DFT results

| formula | symmetry | case | functional | remark | surface energy σ [J m-2] |
|---|---|---|---|---|---|
| vanadium monoboride (VB) | Fm-3m | (110) face, 10.6 Å thick film | PET-MAD-S 1.6 (machine-learned potential) | - | 3.98 |
| V2RuCoSi2 (100) | Pmn2_1 | 7.4 Å thick film | DFT (r2SCAN) | doubtful: it includes the strain energy of another functional's geometry | 2.70 |